Within vdW-DF2, monoclinic intermetallic Ir2Co4Pt (C2, No. 5) is found to have a calculated bandgap energy of 0.00 eV.

Within Stillinger-Weber (force field), orthorhombic ordered Cd0.75Hg0.25Se (Amm2, No. 38) is found to have a VRH shear modulus G of 27.82 GPa, a Hill-averaged Young's modulus of 71.03 GPa, a Hill-averaged Poisson ratio of 0.277, a speed of sound (longitudinal, polycrystalline) of 3.760 km/s, a transverse acoustic velocity vT in polycrystalline form of 2.089 km/s and a Debye temperature derived from elastic moduli of 228.7 K.

rhombohedral intermetallic V3Cr3W2 (R-3m, No. 166) was studied in DFT (r2SCAN), where its D_calc equals 10.61 g/cc, its nearest-neighbor distance averaged over all atoms equals 2.569 Å, its a-axis lattice constant equals 8.371 Å, its length of lattice vector c equals 5.236 Å, its avg. distance from W to its 8 NNs equals 2.581 Å and its avg. distance from Cr to its 8 NNs equals 2.581 Å.

hexagonal tantalum vanadium nitride (Ta3VN4) (P-6m2, No. 187) was studied in SG4, where its bulk elastic modulus equals 357 GPa.

Within PET-OMat-S+D3(BJ) (machine-learned potential), the neutral point defect Vac_Mg (site 2 of 2) in rhombohedral magnesium orthogermanate (R-3, No. 148) (42-atom simulation cell, with respect to the elemental phases) is found to have a defect formation enthalpy ΔHf of 8.43 eV.

rhombohedral ordered Lu2Sn1.5Ge0.5O7 (R-3m, No. 166) was studied in DFT-PBEsol, where its average volume per atom equals 12.0 A^3/atom.

The (11-20) face of rhombohedral intermetallic CoNiCu2 (R3m, No. 160) (5.0 Å thick) was studied in DFT (LDA) (remark: doubtful: it includes the strain energy of another functional's geometry), where its specific surface energy equals 3.00 J/m^2.

An atomically thin sheet of monoclinic BiSb5SeTe8 (Cm, No. 8) (1L nanosheet) was studied in mBEEF, where its calculated bandgap energy equals 0.79 eV.

Within DFT-PBEsol, the point defect Al_Si in tetragonal Hf2O8SiTi (I-4m2, No. 119) (1/4 substitution) is found to have a ΔE_sub of 2.79 eV.

Within DFT-PBEsol, tetragonal Br4Cl2MnTl2 (I4/mmm, No. 139) (remark: doubtful) is found to have a harmonic mean of the directional hole effective masses of 0.938 m_0.

Within r2SCAN+SOC, the (100) face of orthorhombic intermetallic TaW5Mo (Fmm2, No. 42) (7.9 Å thick) is found to have a work function φ of 4.16 eV.

Within DFT-PBEsol, tetragonal lanthanum uranium arsenide (LaUAs2) (P4/mmm, No. 123) is found to have an a-axis lattice constant of 4.169 Å, a length of lattice vector c of 5.887 Å, a D_calc of 8.550 g/cc, a nearest-neighbor distance averaged over all atoms of 2.944 Å and a separation of the closest pair of atoms of 2.944 Å.